DFT results

Within r2SCAN, a Pd(Al) center in 2H-AlN (in its lowest form at each charge) (remark: not checked against measurements) is found to have a transition level above valence band (0/-1) of 2.14 eV, a pressure coefficient of the transition level's height above the valence band (0/-1) of 8 meV/GPa and a pressure coefficient of the transition level's depth below the conduction band (0/-1) of 34 meV/GPa.